Calculated properties

crystal; system; theory; remark; result
HfO₂(-111) (monoclinic, hydroxylated, terminal OH 2.3/nm², bridging OH 2.3/nm²); band of the Si-O stretch of O bonded to Hf and Si (one mode per cell) at the reacting site after the step O-H* + SiMe2(NMe2)2 → O-SiMe2(NMe2)* + HNMe2, cell covering 1.3 square nanometres; DFT (PBEsol); the product may have lower forms; mean length of the bonds involved in the stretch 1.639 angstrom
α-cristobalite SiO₂(101) surface with 4.9 single silanol groups per nm²; "band of the C-C stretch of CH bonded to two C and Ru (mixed with the bend of CH bonded to two C and Ru; the lower in wavenumber of 2 such; 2 modes per cell) at the reacting site after the step O-H* + Ru(EtCp)(dmpd) → O-Ru(EtCp)* + Hdmpd (dmpd = 2,4-dimethylpentadienyl), cell covering 1.6 square nanometres"; r2SCAN+rVV10; the product may have lower forms; "mean length of the bonds involved in the stretch 1.437 angstrom; Cartesian force constant of the bonded pair projected onto the bond axis 27.1 eV/Å²; participation of the named motion in the band 40 %"
otherwise hydrogen-covered silicon (110) face; band of the Ge-H stretch of GeH bonded to Ge and two Si (one mode per cell) at the reacting site after the step Si2H6(g) → Si2H5* + H* (at two bonded surface atoms (bare Ge and bare Ge)), cell covering 1.3 square nanometres; rev-vdW-DF2; the product may have lower forms; mean length of the bonds involved in the stretch 1.557 angstrom
β-Si3N4(0001) with 6.0 NH2 and 6.0 NH per nm²; "band of the Si-N stretch of NH2 bonded to Si (mixed with the motion of the slab's own bonds; 3 modes per cell) at the reacting site after the step N-H* + MoF6 → N-MoF5* + HF, 1.5 nm² cell"; rev-vdW-DF2; the product may have lower forms; mean length of the bonds involved in the stretch 1.727 angstrom